Computed values

crystal, symmetry, system, functional, result
Zr2C, R-3m, -, DFT-r2SCAN, calculated density 6.20 g cm⁻³; formation energy with respect to competing phases 25 meV/atom; cohesion energy 7.04 eV atom⁻¹; electronic DOS g(EF) 0.52 per eV per atom
Ac2MnO4, P4_2/ncm, -, DFT-r2SCAN, compression modulus 115 GPa
Tm3Pt4, R-3, -, r2SCAN with the coupling to phonons, Sommerfeld constant γ from r2SCAN 6.82 mJ/(mol K²)
Ag3Au3In, Cm, -, DFT-r2SCAN, net spin moment 0.00 μB/atom
In2Se3, Cm, carriers: both, "HSE06 with spin-orbit coupling where it matters, averaged at 300 K, over all directions", average hole effective mass (HSE06) 1.09 m₀
Ca6CBi2, P-3m1, -, DFT-r2SCAN, calculated density 4.26 g cm⁻³; formation energy with respect to competing phases 93 meV/atom; cohesion energy 3.32 eV atom⁻¹
LaAu3In2, P6_3/mmc, -, DFT-r2SCAN, net spin moment 0.00 μB/atom
BeB2O4, I-4, temperature: 300, DFT-r2SCAN, "r2SCAN-BTE phonon thermal conductivity at 300 K, maximised over all directions 175.13 W/mK; r2SCAN-BTE orientationally averaged lattice thermal conductivity at 300 K in the isotopically pure limit 152.59 W/mK; 4-phonon to total scattering rate ratio for heat-carrying modes (phonon BTE, r2SCAN, 300 K) 1.4 %; phonon mean free path at which the normalized cumulative κL reaches 0.5 (BTE with r2SCAN, T = 300 K) 140.0 nm; r2SCAN phonon thermal conductivity in the a direction at 300 K from Boltzmann transport theory 133.72 W/mK; r2SCAN lattice thermal conductivity κL in the b direction at 300 K from the phonon Boltzmann equation 133.72 W/mK"